DFT results

r2SCAN ΔSCF on HSE06 geometries gives a Si atom (bonded to 4 O at 1.62 to 1.66 Å; 4.8 Å into the amorphous SiO2 from the interface) in a stack of nitrided SiO2 on Si(110) (remark: atoms' shifts narrowly missed their lab check; one small model of the interface; the frozen core made Si's shifts 12% too large in test molecules; includes this model's interface dipole) a Si 2p BE shift (reference: mean Si⁰ peak position inside the Si layer) of 4.12 eV.